DFT results

Within DFT-r2SCAN, a Zn atom (neighbours O at 1.98, 1.98, 2.02 and 2.05 Å; nearest metal Ga at 2.98 Å; 2.67 Å from the defect) at an O vacancy (charge +2; the missing O was bonded to 1 In, 1 Ga and 1 Zn; nearest metals Ga at 2.3 Å, In at 2.5 Å, Zn at 2.7 Å, Ga at 2.7 Å and Ga at 3.2 Å) in InGaZnO4 in the amorphous phase (remark: not checked against measurements; a learned potential made the glass; without the cell's charged background, about 0.2 eV higher per unit of positive charge; with the core hole its sign may differ) is found to have a Zn 1s binding energy shift in the initial-state approximation, relative to the Zn mean in the pristine film of 0.79 eV and a Zn 1s BE shift (initial state only, same atom, defective minus pristine) of 0.76 eV.